Within r2SCAN meta-GGA, a neutral C-on-Al antisite defect in antiperovskite Ti<sub>3</sub>AlC (vs. pure elements, 35 atoms/cell) (remark: doubtful: it includes the strain energy of another functional's geometry) is found to have a defect formation enthalpy ΔH<sub>f</sub> of 2.72 eV.
A neutral vacant O site (site 3 of 4) in ordered YTa<sub>0.5</sub>Nb<sub>0.5</sub>O<sub>4</sub> (space group C2) (24 atoms per supercell) was studied in DFT (PBE), where its maximum displacement of a host atom from its unrelaxed position equals 0.257 Å.